Calculated properties

Formula & System & Method & Remark & Result \\
\hline
(100)-(2×1) Si0.5Ge0.5 with one Cl on each dimer atom & etch step (*Si)SiCl3 + HCl(g) → *SiH + SiCl4(g) (HCl breaking the last Si-Si back bond; once the site has reacted with 2 HCl), 1.22 nm² slab cell & r²SCAN+rVV10 & not checked against measurements; includes the strain of a crowded layer; one random arrangement of the alloy & adsorption energy before reaction (negative if bound) -0.18 eV; reaction energy (from the separated reactants to the separated products) -1.52 eV; reaction energy (from the separated reactants to the adsorbed products, before desorption) -1.93 eV; desorption energy of the gaseous product 0.41 eV \\
chlorine-passivated silicon (110) surface & reaction PH3(g) + Cl* → PH2* + HCl(g) (exchange with a surface group; the two bonds swap partners) at a surface Si atom, in-plane supercell area 1.25 nm² & RPBE//r²SCAN+rVV10 & not checked against measurements; includes the strain of a crowded layer & adsorption energy before reaction (negative if bound) 0.08 eV; reaction energy (from the separated reactants to the separated products) 0.67 eV; reaction energy (from the separated reactants to the adsorbed products, before desorption) 0.69 eV; desorption energy of the gaseous product -0.02 eV \\
OH-terminated a-SiO2, 4.1 OH/nm² & etch step (*O)2SiF2 + H2O(g) → (*O)SiF2(OH) + *OH (H2O breaking the Si-O back bond; once the site has reacted with 1 HF), initial bond lengths at one Si site: Si–F 1.57 and 1.57 Å, Si–O 1.61 and 1.61 Å, cell area 1.45 nm² & HSE06-D3(BJ)//r²SCAN+rVV10 & not checked against measurements; one patch of a glass that a learned potential made; one site of one small amorphous model; the surface is metastable, as it has a lower form & adsorption energy before reaction (negative if bound) -0.76 eV; reaction energy (from the separated reactants to the product) -0.37 eV; reaction energy (from the separated reactants to the product, at the best site found) -0.58 eV \\
Ge(100)-(2×1) with H-Ge-Ge-H surface dimers & reaction Ge-H* + MoO2Cl2 → Ge-MoO2Cl* + HCl (ligand exchange on a hydrogen-ended surface), in-plane supercell area 1.28 nm² & rev-vdW-DF2//r²SCAN+rVV10 & not checked against measurements & adsorption energy before reaction (negative if bound) -0.38 eV; reaction energy (from the separated reactants to the separated products) 0.40 eV; reaction energy (from the separated reactants to the adsorbed products, before desorption) 0.21 eV; desorption energy of the gaseous product 0.19 eV \\